First-principles data

| formula | space group | case | theory | remark | electron work function [eV] |
|---|---|---|---|---|---|
| (1 1 0)-oriented Ti5AuIn4 surface | P4/mmm | d_slab = 8.3 Å | DFT-r2SCAN | - | 4.16 |
| WCoGe | P-62m | (10-10) surface, 5.2 Å film | DFT-HSE06 | doubtful | 4.54 |
| VPtS2Se2 | C2/m | sheet, 2-layer-thick film | rVV10 | - | 5.62 |
| (10-10)-oriented Pt2Si3 surface | P63/mmc | d_slab = 13.5 Å | DFT-r2SCAN | - | 4.99 |
| (10-10)-oriented CaCu2Al surface | R-3m | d_slab = 12.1 Å | DFT-r2SCAN | - | 3.63 |
| Nb4NiAs | P4/mcc | (101) surface, 3.9 Å film | DFT-PBEsol | - | 4.15 |
| (10-10)-oriented Ru5Rh surface | R32 | d_slab = 5.4 Å | DFT-PBEsol | - | 4.63 |
| (0 1 0)-oriented NpPt surface | Cmcm | d_slab = 15.4 Å | DFT-r2SCAN | doubtful: the cells may be in different spin or electronic states, so their differences needn't come from the stated change | 3.08 |